RPA@r2SCAN gives Al2 Ta1 V1 (space group P4/mmm) an E_f of -0.2 eV atom⁻¹. PBEsol gives Cl4 Fr2 I1 Nb1 Se1 (space group I4mm) an E_f of -1.5 eV atom⁻¹. BEEF-vdW gives Au2 Cu1 In2 Sb1 (space group R3m) (remark: doubtful: it includes the strain energy of another functional's geometry) an E_f of 0.0 eV atom⁻¹. TM predicts that Y2ZrIn2 (space group Immm) (remark: doubtful: it includes the strain energy of another functional's geometry) has an E_f of -0.3 eV atom⁻¹.